PBE gives Al3AsSb2 in P-4m2, no. 115 a bulk modulus of 54 GPa. PET-MAD-S 1.6 (machine-learned potential) gives ordered Hf0.8Ti0.2N in I4/mmm, no. 139 a bulk modulus of 230 GPa. MACE-MPA-0 (machine-learned potential) gives TaWCo3Cu in R3m, no. 160 a bulk modulus of 230 GPa. SevenNet-l3i5 (machine-learned potential) gives MgZn13 in Fm-3c, no. 226 a bulk modulus of 68 GPa.